We ran r²SCAN on Zr3AuS (Cmcm) and found that its unscreened plasma energy of the conduction electrons is 2.85 eV, its smallest eigenvalue of the unscreened plasma frequency tensor is 1.90 eV, its negative of the ratio of the real to the imaginary part of the permittivity at 633 nm is 0.11, its solar absorptance α_s (opaque) is 43 %, its visible transmittance T_vis at a film thickness of 10 nm is 25 % and its average interband ε₂ between 800 and 2500 nm is 35.